When Fe segregated at the Σ5 (310)[001] symmetric tilt grain boundary in bcc Mo (area per solute atom of 0.78 nm²) is calculated with r²SCAN (remark: this method missed its lab check), the solute segregation energy to the lowest-energy site from a substitutional site in bulk Mo (negative if bound) is -0.26 eV.